MgAl2Te2Se2 in R-3m by the study of doping limits (r2SCAN+rVV10, against HSE06's band edges) => VBM-referenced Fermi energy at the hole-doping limit 0.90 eV, n-type dopability limit below the conduction-band minimum (CBM) 0.35 eV, lesser of the p-type doping limit above EV and the n-type doping limit below EC 0.35 eV
cubic Mg31SnO32 (magnesium tin oxide) in #221 by the study of doping limits (r2SCAN, against HSE06's band edges) => VBM-referenced Fermi energy at the hole-doping limit -0.44 eV, n-type dopability limit below the conduction-band minimum (CBM) 4.34 eV
orthorhombic BaSc2Se4 (barium scandium selenide) in #62 by the study of doping limits (r2SCAN, against HSE06's band edges) => VBM-referenced Fermi energy at the hole-doping limit -0.49 eV, n-type dopability limit below the conduction-band minimum (CBM) -0.55 eV
orthorhombic SrY2Te4 (strontium yttrium telluride) in #62 by the study of doping limits (r2SCAN+rVV10, against HSE06's band edges) => VBM-referenced Fermi energy at the hole-doping limit -0.23 eV, n-type dopability limit below the conduction-band minimum (CBM) -0.38 eV
Y2O2Te in I4/mmm by the study of doping limits (r2SCAN+rVV10, against HSE06's band edges) => VBM-referenced Fermi energy at the hole-doping limit -0.24 eV, n-type dopability limit below the conduction-band minimum (CBM) -1.71 eV
Zn2PtO4 in P4122 by the study of doping limits (r2SCAN, against HSE06's band edges) => VBM-referenced Fermi energy at the hole-doping limit 0.99 eV, n-type dopability limit below the conduction-band minimum (CBM) 1.12 eV, lesser of the p-type doping limit above EV and the n-type doping limit below EC 0.99 eV
tetragonal BaSrAu4O8 (barium strontium gold oxide) in #82 by the study of doping limits (r2SCAN, against HSE06's band edges) => VBM-referenced Fermi energy at the hole-doping limit -0.97 eV, n-type dopability limit below the conduction-band minimum (CBM) -0.09 eV
rhombohedral InTe (indium telluride) in #160 by the study of doping limits (r2SCAN+rVV10, against HSE06's band edges) => VBM-referenced Fermi energy at the hole-doping limit -0.97 eV
RbCu2TaTe2Se2 in Ama2 by the study of doping limits (r2SCAN+rVV10, against HSE06's band edges) => VBM-referenced Fermi energy at the hole-doping limit -0.26 eV, n-type dopability limit below the conduction-band minimum (CBM) 0.52 eV, larger of the doping-limit offsets EC − E_lim(n) and E_lim(p) − EV 0.52 eV
tetragonal TlCl (thallium chloride) in #141 by the study of doping limits (r2SCAN+rVV10, against HSE06's band edges) => VBM-referenced Fermi energy at the hole-doping limit -0.18 eV, n-type dopability limit below the conduction-band minimum (CBM) 0.37 eV
orthorhombic RbKO (rubidium potassium oxide) in #62 by the study of doping limits (r2SCAN, against HSE06's band edges) => VBM-referenced Fermi energy at the hole-doping limit -0.20 eV, n-type dopability limit below the conduction-band minimum (CBM) 1.36 eV
orthorhombic Al3SbTe3 in #31 by the study of doping limits (r2SCAN+rVV10, against HSE06's band edges) => VBM-referenced Fermi energy at the hole-doping limit 0.79 eV, n-type dopability limit below the conduction-band minimum (CBM) 0.17 eV, lesser of the p-type doping limit above EV and the n-type doping limit below EC 0.17 eV
monoclinic LiSiSe2 in #13 by the study of doping limits (r2SCAN+rVV10, against HSE06's band edges) => VBM-referenced Fermi energy at the hole-doping limit 0.93 eV, n-type dopability limit below the conduction-band minimum (CBM) 1.28 eV, lesser of the p-type doping limit above EV and the n-type doping limit below EC 0.93 eV
BeSiP2 in I-42d by the study of doping limits (r2SCAN+rVV10, against HSE06's band edges) => VBM-referenced Fermi energy at the hole-doping limit -0.01 eV, n-type dopability limit below the conduction-band minimum (CBM) -0.37 eV
tetragonal ordered Sn0.25Ge0.5Si0.25 in #122 by the study of doping limits (r2SCAN+rVV10, against HSE06's band edges) => VBM-referenced Fermi energy at the hole-doping limit -1.36 eV, n-type dopability limit below the conduction-band minimum (CBM) -0.29 eV
orthorhombic KAlAs4 (potassium aluminum arsenide) in #62 by the study of doping limits (r2SCAN, against HSE06's band edges) => VBM-referenced Fermi energy at the hole-doping limit 0.03 eV, n-type dopability limit below the conduction-band minimum (CBM) -0.36 eV
tetragonal Rb5AuSe2 (rubidium gold selenide) in #140 by the study of doping limits (r2SCAN+rVV10, against HSE06's band edges) => VBM-referenced Fermi energy at the hole-doping limit 0.16 eV, n-type dopability limit below the conduction-band minimum (CBM) 0.21 eV
trigonal Pb2CdS3 (lead cadmium sulfide) in #156 by the study of doping limits (r2SCAN+rVV10, against HSE06's band edges) => VBM-referenced Fermi energy at the hole-doping limit -0.25 eV, n-type dopability limit below the conduction-band minimum (CBM) 0.17 eV
trigonal HgSb2O6 in #162 by the study of doping limits (r2SCAN, against HSE06's band edges) => VBM-referenced Fermi energy at the hole-doping limit 2.01 eV, n-type dopability limit below the conduction-band minimum (CBM) -1.22 eV
chalcopyrite SnBeP2 by the study of doping limits (r2SCAN, against HSE06's band edges) => VBM-referenced Fermi energy at the hole-doping limit -0.07 eV, n-type dopability limit below the conduction-band minimum (CBM) -0.02 eV
Zn2VN3 in Cmc21 by the study of doping limits (r2SCAN, against HSE06's band edges) => VBM-referenced Fermi energy at the hole-doping limit 1.08 eV, n-type dopability limit below the conduction-band minimum (CBM) -0.44 eV, lesser of the p-type doping limit above EV and the n-type doping limit below EC -0.44 eV
hexagonal ordered MgTe0.25Se0.75 in #187 by the study of doping limits (r2SCAN, against HSE06's band edges) => VBM-referenced Fermi energy at the hole-doping limit -0.48 eV, n-type dopability limit below the conduction-band minimum (CBM) 0.21 eV
orthorhombic Nd4PoTe5 in #26 by the study of doping limits (r2SCAN+rVV10, against HSE06's band edges) => VBM-referenced Fermi energy at the hole-doping limit -0.24 eV, n-type dopability limit below the conduction-band minimum (CBM) -1.30 eV
W2TeI2 in Cmcm by the study of doping limits (r2SCAN+rVV10, against HSE06's band edges) => VBM-referenced Fermi energy at the hole-doping limit -1.01 eV, n-type dopability limit below the conduction-band minimum (CBM) 1.01 eV